crystal  case  theory  remark  saddle-point energy relative to the neutral dangling bond and H2O at infinite separation [eV]  final-state energy relative to the isolated neutral dangling bond and gas-phase H2O [eV]
gallium dangling bond back-bonded to three arsenic atoms near the interface of HfO2 with the (110) surface of GaAs  1.0 Å into the GaAs from interface 1, the upper (110) face of GaAs against HfO2, total charge 0, reaction: Ga• + H2O → Ga-OH + H  r2SCAN+rVV10  one path at one site in one model; the released atom ends up bonded, not free; may include a change elsewhere in the stack; not checked against measurements  0.35  -0.79